Calculated properties

CuZn3InS5 (P1)
functional: an independent-particle absorption spectrum (r2SCAN+rVV10, shifted to HSE06's gap)
calculated offset of the absorption edge above Eg: 0.08 eV
optical anisotropy Δn (589 nm): 0.037
refractive index n (λ = 589 nm): 2.58

CaPd2As2 (I4/mmm)
functional: r2SCAN
cell volume per atom: 19 Å^3/atom

ErNiSn (Pnma)
functional: r2SCAN
incompressibility: 102 GPa

Mg2Ga5 (I4/mmm)
functional: phonons alone in r2SCAN, at 300 K
electronic mean free path ℓ at room temperature from r²SCAN, with any spin–orbit coupling correction included: 12.7 nm
ρph(300 K) from r2SCAN with any SOC correction: 16.67 μΩ-cm

BiS2 (C2/m)
functional: r2SCAN+D3
energy per unit area required to peel a layer from the bulk: 29.8 meV Å⁻²

Cd2SeS (I-42d)
functional: r2SCAN
ΔEf: -0.8 eV/atom

Ni34Zr3O40 (I4/mmm)
functional: Slack's formula on r2SCAN+U's elastic constants
lattice thermal conductivity at room temperature from the Slack model: 3.59 W/(m·K)

double perovskite Sr2LuBiO6
functional: HSE06
ΔEf: -2.5 eV/atom

LaNbSi3 (I4mm)
functional: r2SCAN
ΔEf: -0.3 eV/atom

TiSn4O10 (P-1)
functional: Meep, on r2SCAN with the gap of HSE06
metalens zone efficiency at 633 nm: 29.5 %

VMo3(311) surface (Fm-3m)
functional: r2SCAN
electron work function: 3.8 eV

In2SnSe (I-42d)
functional: r2SCAN
remark: without scattering by electrons
κ_lat along the a axis at room temperature from the phonon Boltzmann equation in r2SCAN: 4.05 W/(m·K)
lattice thermal conductivity along the b axis at room temperature (BTE, r2SCAN): 4.05 W/(m·K)
κL,c(300 K) from DFT (r2SCAN) + phonon BTE: 3.82 W/(m·K)
lattice contribution to the thermal conductivity at room temperature (directional average, single isotope per element, r2SCAN + BTE): 3.99 W/(m·K)
phonon thermal conductivity κph in the direction where it is highest, from the Boltzmann equation with r2SCAN at room temperature: 4.05 W/(m·K)